When an In atom (neighbours O at 2.04, 2.09, 2.10, 2.11 and 2.26 Å; nearest metal Zn at 2.85 Å; 6.44 Å from the defect) at an O vacancy holding one H (charge 0; as H on metal; the missing O was bonded to 2 Ga and 2 Zn; nearest metals Ga at 1.7 Å, Zn at 2.5 Å, Ga at 2.9 Å, In at 3.3 Å and Zn at 3.5 Å) in low-density amorphous InGaZnO$_4$ (5.24 g/cm³) is calculated with HSE06 on r2SCAN geometries (remark: not checked against measurements; a learned potential made the glass; this method's Ga and In couplings were 30 to 70% too small in two measured radicals; the isotropic part lacks core polarization; this form is never the stable one in HSE06), the isotropic part of the ¹¹⁵In hyperfine tensor is 61.1 MHz, the ¹¹⁵In HFCC (smallest-magnitude principal component) is 57.3 MHz, the ¹¹⁵In hyperfine interaction along the principal axis of second-strongest coupling is 58.2 MHz and the principal value of A(¹¹⁵In) with the largest magnitude is 67.6 MHz. We ran CCSD(T)//ωB97X-D3(BJ) on the gas-phase DEA reaction CrO$_2$ + e⁻ → CrO⁻ + O (remark: not checked against measurements; some of this molecule's thresholds have a large triples correction; a ground state's spin is unsure) and found that its thermochemical threshold at 0 K is 4.43 eV. When gas-phase fragmentation of the SiHBrI$_2$⁻ anion to I⁻ and neutral SiHBrI is calculated with ωB97M-V//ωB97X-D3(BJ) (remark: not checked against measurements), the 0 K dissociation energy is 1.42 eV. When N at the Σ11 (113)[1-10] symmetric tilt grain boundary in fcc Ir (one solute atom per 0.86 nm²) is calculated with DFT-r2SCAN (remark: not checked against measurements), the interstitial-solute surface segregation energy, bulk Ir reference, as-cleaved solute position (negative for favorable segregation) is -3.37 eV. We ran optB88-vdW//rev-vdW-DF2 on surface decomposition of HCO* to CH* + O* on the Si termination of Mo$_3$Si(110) (remark: not checked against measurements) and found that its ΔE$_{rxn}$ (species adsorbed separately) is -0.88 eV. We ran DFT-PBEsol on Ag on Ti's site next to a vacancy of Ti in alpha-Ti [P63/mmc] (in the lowest form on its migration path) and found that its site-projected magnetic moment at the solute, μ$_{solute}$ is 0.0 μB and its defect-induced change in total magnetic moment is 0.0 μB. When an isolated pair of neutral Sc and Cs atoms (lowest electronic state found, spin-unrestricted) is calculated with scalar-relativistic r2SCAN, the excess of α over β electrons at an interatomic distance of 2.4 Å is 2, the excess of α over β electrons at an interatomic distance of 2.6 Å is 2, the excess of α over β electrons at an interatomic distance of 2.8 Å is 2 and the excess of α over β electrons at an interatomic distance of 3 Å is 2. We ran r2SCAN-D4//ωB97X-D3(BJ) on the gas-phase bond fission of B$_2$Cl$_4$ yielding BCl$_2$BCl + Cl (parent molecule: diboron tetrachloride) (remark: not checked against measurements) and found that its 0 K bond dissociation energy is 4.59 eV. We ran DFT-r2SCAN on vacancy-mediated In diffusion on the Ti sublattice in C54-TiSi$_2$ (path: the lowest for long-range travel along one line) (remark: a rival form or path lies close; not checked against measurements) and found that its ΔP$_{min}$, lowest principal value of the transition-state elastic dipole tensor less the orientational average of the ground-state one (P > 0 for expansion) is 0.4 eV, its middle eigenvalue of ΔP = P$_{saddle}$ − ⟨P$_{ground}$ state⟩, with ⟨ ⟩ the average over orientations (positive for lattice expansion) is 9.3 eV and its largest principal value of the saddle-point elastic dipole tensor relative to the orientationally averaged ground-state dipole tensor (positive for lattice expansion) is 16.4 eV. We ran transition-state theory on rev-vdW-DF2//r2SCAN+rVV10 on the reaction O-H* + Ru(EtCp)(NC4H4) → O-Ru(EtCp)* + pyrrole (Ru(EtCp)(NC4H4) = (ethylcyclopentadienyl)(pyrrolyl)ruthenium) on amorphous TiO2 with 4.1 OH per nm² (1.46 nm² cell, gas at 10 Pa) (remark: not checked against measurements; one patch of a glass that a learned potential made; with estimated vibrations) and found that its −k$_B$ d ln k$_{des}$/d(1/T) of the gaseous product at 250 °C is 0.74 eV and its base-10 logarithm of the product desorption rate constant in s⁻¹ at 250 °C is 9.1. We ran binary-encounter-Bethe (BEB) theory on Hartree-Fock orbitals with an ωB97M-V threshold on gaseous W(NH2) (name: amidotungsten) (remark: not checked against measurements; Hartree-Fock's electronic state may differ from DFT's; a ground state's spin is unsure) and found that its k$_{ion}$ (Maxwellian electrons, k$_{BT}$ = 2 eV) is 1.2e-15 m³/s, its k$_{ion}$ (Maxwellian electrons, k$_{BT}$ = 3 eV) is 5.6e-15 m³/s, its k$_{ion}$ (Maxwellian electrons, k$_{BT}$ = 5 eV) is 2.4e-14 m³/s and its k$_{ion}$ (Maxwellian electrons, k$_{BT}$ = 10 eV) is 8.5e-14 m³/s. When randomly placed W vacancies in WC [P-6m2] (11.8 per 100 lattice sites, or 24% of the W sites, atoms at rest, averaged over directions) is calculated with LDA + Kubo-Greenwood on PBEsol geometries (remark: not checked against measurements; some light atoms bonded to each other; not fully relaxed), the ρ$_{res}$ is 272 uOhm cm and the specific residual resistivity of the defects ρ$_0$/c is 23 μΩ cm per % of sites. When La-substituted polar orthorhombic HfO$_2$ with La on 6.25% of cation sites, having compensating vacancies on 1.56% and uncompensated vacancies on 3.12% of its O sites (stress-free, Hf$_{30}$La$_2$O$_{61}$ SQS supercell, one configuration) is calculated with DFT-r2SCAN (remark: not checked against measurements), the a lattice parameter is 5.269 Å, the lattice parameter b is 5.046 Å and the lattice constant c is 5.093 Å. We ran r2SCAN+rVV10//rev-vdW-DF2 on IrH(PF$_3$)$_2$(ads) → IrH(PF$_3$)(ads) + PF$_3$(ads) on mixed-terminated (Al/Ir) IrAl(110) (remark: the same calculation in rev-vdW-DF2 missed its lab check; only an estimate, as no saddle converged) and found that its activation energy from the adsorbed reactant is 1.00 eV. When the gas-phase reaction BH3(NH3) → BH3 + NH3 is calculated with PBE0-D3(BJ) (remark: this method missed its lab check), the ΔH$_{diss}$(298 K) of the bond is 131.4 kJ mol⁻¹ and the reaction entropy at a temperature of 298 K and a pressure of 1 bar is 141 J/(mol K). We ran ωB97M-V//ωB97X-D3(BJ) on the gas-phase ion-pair formation e⁻ + HfF4(py) → HfF4⁻ + pyridine⁺ + e⁻ (py: pyridine) (remark: not checked against measurements) and found that its thermochemical threshold at 0 K is 9.87 eV. When the aqueous reaction H3PO4 + H4O6Si2 (SMILES O[Si]1(O)O[Si](O)(O)O1) → Si(OH)2(OSi(OH)3)(OP(O)(OH)2) (purely implicit solvation in pure water, undissociated molecules at 1 M) is calculated with r2SCAN-D4/SMD//B3LYP-D4 (remark: checked against only a few measurements), the ΔG of reaction (25 °C) is -86.0 kJ mol⁻¹. When an O atom (bonded to 2 Ga and 1 Zn; to 1 In, 2 Ga and 1 Zn without the defect; 1.92 Å from the defect) at an O vacancy (charge 0; the missing O was bonded to 1 In and 3 Ga; nearest metals In at 1.8 Å, Ga at 2.0 Å, Ga at 2.3 Å, Ga at 2.3 Å and Zn at 3.5 Å) in non-crystalline In–Ga–Zn oxide with [In]:[Ga]:[Zn] = 2:3:1 is calculated with LAK on r2SCAN geometries (remark: such values missed their lab check; a learned potential made the glass), the ¹⁷O quadrupolar coupling constant C_Q is 4.70 MHz. We ran harmonic transition-state theory on r2SCAN+rVV10//rev-vdW-DF2 on O$_2$(ads) → 2 O(ads) on Ru(0001) with 5.9 preadsorbed O atoms per nm² (A = 1.02 nm²) (remark: the same calculation in rev-vdW-DF2 missed its lab check on clean surfaces' barriers; no saddle, as the path falls straight to the products) and found that its log10 k$_{fwd}$ (s⁻¹) at 200 °C is 12.5, its log10 k$_{fwd}$ (s⁻¹) at 300 °C is 12.6, its log10 k$_{fwd}$ (s⁻¹) at 400 °C is 12.7 and its log10 k$_b$ (s⁻¹ per site, unit coverages) at 300 °C is -13.3. When a Zn atom (bonded to 5 O at 1.94 to 2.39 Å) in non-crystalline In–Ga–Zn oxide with [In]:[Ga]:[Zn] = 3:1:2 (undefected host, quenched structure no. 1) is calculated with DFT-r2SCAN (remark: such values missed their lab check; a learned potential made the glass), the ⁶⁷Zn quadrupole coupling constant (C_Q) is -14.4 MHz and the EFG asymmetry parameter η is 0.84. We ran rev-vdW-DF2 on r2SCAN+rVV10 geometries on isolated Ta atom on a suspended pristine GaS monolayer (remark: the same calculation in r2SCAN+rVV10 missed its lab check) and found that its energy at the penetration transition state, referenced to the free atom is -2.90 eV. When the reaction Mo(CH2CHCH2)Cp(CO)2* → Mo(cyclo[CCHCHCHCH])(CH2CHCH2)(CO)2* + H* on Mo(110) precovered with 4.6 H per nm² (1.75 nm² cell) is calculated with optB88-vdW//rev-vdW-DF2 (remark: the same calculation in rev-vdW-DF2 missed its lab check on clean surfaces' barriers; the barrier may be far too high, as the path may not begin at the reactant's lowest pose), the transition-state energy referenced to the vapour-phase reactant is -3.61 eV and the change in transition-state energy from the clean surface, with both energies relative to the gas is 0.20 eV. When SiI$_2$_ad → SiI_ad + I_ad on δ-Ni$_2$Si (100) (Ni-terminated, axes b < a < c) is calculated with rev-vdW-DF2 (remark: this method missed its lab check; a bond is so stretched that an adsorbate may be little more than its pieces; the saddle has no imaginary mode on a rigid slab), the activation energy from the adsorbed reactant is 0.01 eV. We ran r2SCAN+rVV10 on the reaction [C4H9O3P]H* + Hf(NMe2)4 → [C4H9O3P]Hf(NMe2)3* + HNMe2 (Hf(NMe2)4 = tetrakis(dimethylamido)hafnium) at a full inhibitor layer of butylphosphonic acid (bound by BuPO3H2 + H* → PC4H10O3* + H2; 5.1 per nm²) on silicon (100) surface, 2×1 dimer reconstruction, with one hydrogen atom on each dimer atom (supercell area of 1.18 nm²) (remark: not checked against measurements; from a constrained structure, not a true saddle) and found that its E$_{TS}$ − E(separated reactants) is 3.43 eV and its energy barrier with respect to the adsorbed state is 4.17 eV. We ran DFT-r2SCAN on an O atom (bonded to 4 In; 3.89 Å from the defect) at interstitial H (charge +1; as a hydroxyl; nearest metals In at 2.5 Å, In at 2.5 Å, In at 2.7 Å, In at 2.8 Å and In at 2.9 Å) in amorphous form of In$_2$O$_3$ (remark: not checked against measurements; a learned potential made the glass; without the cell's charged background, about 0.2 eV higher per unit of positive charge; with the core hole its sign may differ) and found that its O 1s binding energy shift without final-state effects, relative to the O average in the defect-free film is 0.66 eV and its initial-state O 1s core-level shift (CLS) from the same atom's binding energy in the pristine structure is 0.09 eV. When the reaction Si-CH3 + HCl → Si-Cl + CH4 of one molecule with one Si-CH3 bond in a-SiCN:H with 39 at.% H (modeled as Si$_{36}$N$_{22}$C$_{28}$H$_{54}$) (at one 1.87 Å bond picked for a low transition state and for a low product, with the attacked Si bonded to 2 N and 2 C, and the leaving C to 3 H and 1 Si at angles of 110°, 111° and 113° to the bond) is calculated with transition-state theory on r2SCAN+rVV10 (remark: not checked against measurements; the glass is a bond-switching model; may be several orders of magnitude too high; the highest of 2 saddles; no tunnelling or back reaction), the base-10 logarithm of the unimolecular rate constant in s⁻¹ for reaction of the pre-reactive complex at 25 °C is 1.5 and the log10 per-bond rate (s⁻¹, equilibrated with 1 bar of gas, 25 °C) is -7.4. When an unsupported (010) nanosheet comprising 6 cationic layers of orthorhombic Pca21-ZrO$_2$ (c-axis polarization, 2 H$_2$O added to each side of the slab, in-plane cell area 27 Å²) is calculated with r2SCAN+rVV10 (remark: the same calculation in HSE06 missed its lab check; sensitive to the arrangement of H; the k-mesh can miss a band edge), the ionisation energy I from bulk E$_v$ (mean of top and bottom faces) is 7.20 eV. When c-Ge (Fd-3m) at a substitutional Al doping level of 2.0×10²⁰ cm⁻³ (atomic fraction 0.463%) (regularly spaced neutral dopants, constrained to the pristine r2SCAN cell, no SO coupling, CBM assigned to the L point) is calculated with TASK on r2SCAN geometries (remark: not checked against measurements), the dopant scattering strength for holes 0.16 eV from the band edge at scattering vector 0.37 Å⁻¹, as rms matrix element times cell volume is 66 eV Å³. When a TiO$_2$/SiO$_2$ superlattice (rutile phase, (100) stacking) (5/1 cation-layer period, stress-free, P2/m symmetry, axes of the parent rutile cell) is calculated with DFT-PBEsol (remark: the same calculation in r2SCAN+rVV10 missed its lab check; undoped rutile TiO2 comes out much too soft), the wavenumber of the soft transverse optical phonon polarised along a is 148 cm⁻¹, the soft phonon frequency for polarization along b is 148 cm⁻¹, the ω$_{soft}$ (E ∥ c) is 83 cm⁻¹, the Δε$_{soft}$/ε$_{ion}$ along a is 0.30, the fractional soft-mode contribution to ε$_{ion}$ along b is 0.22 and the soft-mode fraction of the ionic dielectric constant along c is 0.19. We ran r2SCAN+rVV10 on polar orthorhombic ZrO$_2$ (space group Pca2_1) with 12.5% of the cations replaced by In and 12.5% by Nb (0 GPa, one Zr$_{24}$In$_4$Nb$_4$O$_{64}$ quasirandom supercell, lowest of the unconstrained ferroelectric switching paths found, 32 formula units) and found that its average volume per cation in the transition-state structure is 34.10 Å^3 and its computed band-gap energy (at the transition state) is 3.7 eV. We ran r2SCAN+rVV10 on the initially clean α-Al$_2$O$_3$(0001) surface after adsorption of 10.2 HCl molecules per nm² (cell area 1.37 nm²) (remark: a rebuilt layer, which a real surface needn't reach; from a provisional projection) and found that its initial-state average ICOHP of the back bonds to O left unbroken, for surface Al that gains 1 added Cl neighbors is -6.94 eV and its average Al-O back-bond ICOHP after surface modification (unbroken bonds, surface Al with 1 added Cl) is -5.93 eV. We ran transition-state theory on r2SCAN-D4//PBE0-D3(BJ) on the gas-phase reaction TiCp(OMe)3 + SiH4 → TiCpH(OMe)2 + SiH3(OMe) (remark: not checked against measurements; the saddle lies below the separated products) and found that its base-10 logarithm of the per-molecule reaction rate in s⁻¹ at 200 °C and p(co-reactant) = 100 Pa is -4.2, its base-10 logarithm of the per-molecule reaction rate in s⁻¹ at 300 °C and p(co-reactant) = 100 Pa is -3.2 and its base-10 logarithm of the per-molecule reaction rate in s⁻¹ at 400 °C and p(co-reactant) = 100 Pa is -2.5.